Simulation summary

Calculations on the (001) surface of VCr2O6 [P42/mnm] (8.6 Å film) with rSCAN (remark: doubtful: it includes the strain energy of another functional's geometry) yield a surface energy of 1.6 J/m². Calculations on the (110) surface of IrPtGeSi [Pmc21] (9.3 Å film) with PBEsol yield a surface energy of 1.6 J/m². With PET-OMat-S (machine-learned potential), we obtain for the (110) surface of WAlAs [I4mm] (4.6 Å film) a surface energy of 1.4 J/m². With MACE-MPA-0 (machine-learned potential), we obtain for the (10-10) surface of C14 Be₂Cr (3.6 Å film) a surface energy of 2.9 J/m². Calculations on the (110) surface of Au [Im-3m] (11.5 Å film) with optB88-vdW yield a surface energy of 1.3 J/m². Experiment gives Au (Fm-3m) a mean surface energy of 1.35 J/m² (solid-vapor). With MACE-MPA-0 (machine-learned potential), we obtain for the (11-20) surface of La₂IrAgSb₂ [R3m] (9.5 Å film) a surface energy of 0.7 J/m². With rev-vdW-DF2, we obtain for the (100) surface of aluminum antimonide (AlSb) [I-4m2] (16.3 Å film) (remark: doubtful: it includes the strain energy of another functional's geometry) a surface energy of 0.6 J/m². With PBEsol, we obtain for the (100) surface of ordered Ta₀.₅Nb₀.₅C [C2/m] (6.3 Å film) a surface energy of 3.5 J/m². Calculations on the (010) surface of ordered W₀.₅Mo₀.₅ [Cmmm] (8.9 Å film) with RPBE (remark: doubtful: it includes the strain energy of another functional's geometry) yield a surface energy of 2.9 J/m². With rev-vdW-DF2, we obtain for the (010) surface of beta-FeB [Pnma] (8.8 Å film) (remark: doubtful: it includes the strain energy of another functional's geometry) a surface energy of 3.5 J/m². Calculations on the (11-20) surface of hexagonal cadmium sulfide (6.3 Å film) with PET-OMat-S (machine-learned potential) yield a surface energy of 0.3 J/m². With PBE, we obtain for the (001) surface of Ni₃Al₄ [C2/m] (9.1 Å film) a surface energy of 1.4 J/m². Calculations on the (11-20) surface of ordered Ga₀.₅Al₀.₅As₀.₅Sb₀.₅ [R3m] (8.3 Å film) with r2SCAN (remark: doubtful: it includes the strain energy of another functional's geometry) yield a surface energy of 0.6 J/m². With RPBE, we obtain for the (110) surface of ordered TiGa₀.₅Al₀.₅ [Pmmm] (11.6 Å film) (remark: doubtful: it includes the strain energy of another functional's geometry) a surface energy of 1.5 J/m². With PBEsol, we obtain for the (001) surface of Mn [Fm-3m] (3.5 Å film) (remark: doubtful) a surface energy of 4.0 J/m². Calculations on the (11-20) surface of ordered Mg₀.₂Hg₀.₈S [R3m] (6.3 Å film) with PET-OMAD-S (machine-learned potential) yield a surface energy of 0.3 J/m².